Q: What does r²SCAN+U give for BaMnAlF7 [C2/c] (at 300 K)?
A: The cutoff frequency for 50% of the phonon heat transport is 41 cm-1 and the cutoff frequency for 90% of the phonon heat transport is 330 cm-1.

Task: estimate the DFT-r2SCAN result for GaPO2S2 [C2] (remark: signs depend on the cell's orientation).
Answer: piezoelectric coefficient d34 -3.6 pC/N and piezoelectric coefficient d36 -2.3 pC/N